Computed values

crystal; case; theory; electronic DOS in a window of about ±0.2 eV centered on the Fermi energy [states/eV per atom]; degree of spin polarisation around E_F [%]; max. atomic spin moment m_s [μB]
cubic Mo4GaSe8(001) surface; 5.1-Å-thick slab; DFT (PBEsol); 0.328; 6.78; 0.135